Simulation summary

C₈H₆IN (space group P1̄) by rVV10 => wavenumber of the lowest-lying optical phonon at the Brillouin zone centre (negative if imaginary) 36.88 cm⁻¹
ordered Sn₀.₅Ge₀.₅ (space group P2₁) by AM05 => calculated bandgap energy 0.0 eV
Sc4CdCu2Zn (space group R-3m), +0.75% biaxial strain in the (0001) plane by HSEsol+SOC => N(E) within ~0.2 eV of E_F 0.562 states/eV per atom, strain energy per atom 1.268 meV atom⁻¹, average in-plane stress (tensile positive) 1.420 GPa
Ba₄Pb₃O₁₀ (space group I4/mmm) by DFT (r2SCAN) => N(E) within ~0.4 eV of E_F 0.327 states/eV per atom